ordered CaMg₀.₅Zn₁.₅ in P6₃/mmc was studied in DFT (r2SCAN), where its nearest neighbours (Zn–Zn) equals 2.73 Å, its nearest neighbours (Mg–Zn) equals 2.86 Å and its nearest neighbours (Ca–Zn) equals 3.28 Å. Within DFT (r2SCAN), TiPbF₆ in R3̄m is found to have a nearest neighbours (Ti–F) of 1.87 Å and a nearest neighbours (Pb–F) of 2.68 Å.